First-principles data

The removal of one surface atom as AlO(g) on clean Al(111) surface after uptake of 4.8 O atoms/nm² (0.83 nm^2 surface supercell) was studied in rev-vdW-DF2//r²SCAN+rVV10 (remark: not checked against measurements; an upper bound), where its E_removal (easiest site found, any ligands from the surface) equals 5.80 eV.

Within harmonic transition-state theory on optB88-vdW//rev-vdW-DF2, CH3C* dissociation to CH2C* + H* at the (111) surface of nickel (remark: the same calculation in rev-vdW-DF2 missed its lab check on barriers) is found to have a log10 of the forward rate constant in s⁻¹ at 200 °C of 3.2, a log10 of the forward rate constant in s⁻¹ at 300 °C of 4.8, a log10 of the forward rate constant in s⁻¹ at 400 °C of 6.0 and a log10(k_rev/s⁻¹) at 300 °C, per site at unit coverages of 7.0.

An Au_Hf center in m-HfO2 (total magnetization (μB): 1 for q = 0, 0 for q = -1) was studied in HISS (remark: one charge is never the lowest (negative U); the host also self-traps holes; such barriers missed their lab check, and real ones can be far lower), where its hole capture barrier from Marcus theory (initial charge state -1) equals 0.01 eV.

O on C's site next to O on C's site in 3C-SiC in F-43m (in its lowest form at each charge) was studied in DFT-HSE06 (remark: not checked against measurements), where its relaxation volume for q = +2, EF at the VBM equals 1.1 Å3, its relaxation volume (charge state +2, electron reservoir at the CBM) equals 0.3 Å3, its minimum dE_f/dε over defect orientations for biaxial tensile strain in the (001) plane, q = +2, EF at the VBM equals -80 meV/%, its maximum dE_f/dε over defect orientations for biaxial tensile strain in the (001) plane, q = +2, EF at the VBM equals 97 meV/%, its rate of change of the formation energy with uniaxial-stress tensile strain along [110], q = +2, Fermi energy at the valence band edge, lowest value over orientations equals -187 meV/% and its formation energy change per unit tensile strain under [110] uniaxial stress, highest value over orientations, q = +2, EF at the valence band maximum equals 102 meV/%.